Formula  Method  Remark  Result
GaAsP (P fraction 0.4375)/InAlAs (In fraction 0.125) heterojunction on a (001) GaAs substrate  HSE06 with spin–orbit coupling  -  conduction band discontinuity ΔEc (positive if higher in the second layer) -0.104 eV; valence band discontinuity ΔEv (positive if higher in the first layer) 0.301 eV; theoretical band gap of the first layer 1.672 eV; theoretical band gap of the second layer 1.869 eV
ML PdSe2 on an Os (0001) electrode  r2SCAN+rVV10 with HSE06 band edges  the sheet didn't stay whole; this method failed a lab check: a barrier's change between two contacts, against spectra  φBn 1.065 eV; φBp 1.18 eV
YIr2 (100) (Fd-3m) grown on CaSb2O6 (10-12) (P-31m)  r2SCAN+rVV10  this method failed a lab check: work of separation  work per unit area to separate the interface into two free surfaces 2.79 J/m2
ZnTe (110) (F-43m)/CuAlTe2 (110) (I-42d)  HSE  -  valence band discontinuity ΔEv (positive if higher in the film) -0.23 eV